Computed values

optB88-vdW//rev-vdW-DF2 gives the reaction AlH3(N(CH3)3)* → AlH2(N(CH3)3)* + H* on Al/Ni-terminated NiAl(110) precovered with 2.4 dmap per nm² (1.64 nm² cell, dmap: 1-dimethylamino-2-propoxide) (remark: the same calculation in rev-vdW-DF2 missed its lab check on clean surfaces' barriers; the layer has a lower arrangement that the search missed; any barrier to entering the layer is left out) an Ea,app (from the gas-phase reactant) of -1.66 eV.